{"compound": "WMo2VS8", "space_group": "P-6m2", "system": "neutral O_i defect, 36 atoms per supercell", "method": "r2SCAN+D3(BJ)", "average DOS within approximately ±0.4 eV of the Fermi level [states/eV per atom]": 0.109, "spin polarisation near the Fermi level [%]": -45.57, "M_tot per cell [Bohr magnetons]": 2.888, "max. atomic spin moment m_s [Bohr magnetons]": 0.945}
{"compound": "NbMn4P2 (001) surface", "space_group": "P42/mnm", "system": "d_slab = 3.6 Å", "method": "HSE", "average DOS within approximately ±0.4 eV of the Fermi level [states/eV per atom]": 0.679}
{"compound": "Fe13Co3", "space_group": "P4/mmm", "method": "r²SCAN", "average DOS within approximately ±0.4 eV of the Fermi level [states/eV per atom]": 0.551, "spin polarisation near the Fermi level [%]": -48.62, "max. atomic spin moment m_s [Bohr magnetons]": 2.836}
{"compound": "W3Cr", "space_group": "Fm-3m", "system": "Ni_Cr defect, substituted fraction x = 1/8", "method": "r²SCAN", "average DOS within approximately ±0.4 eV of the Fermi level [states/eV per atom]": 0.551}